Calculated properties

DFT (r2SCAN) gives a (0 1 0) slab of Ca2Pt2In (C2/c, no. 15) (5.6 Å film) a density of states within about 0.2 eV of the Fermi energy of 0.401 states/eV per atom.
DFT (PBEsol) gives Au-site Cd (CdAu) in CaAu2In (Fm-3m, no. 225) (1 in 16) a density of states within about 0.4 eV of the Fermi energy of 0.369 states/eV per atom.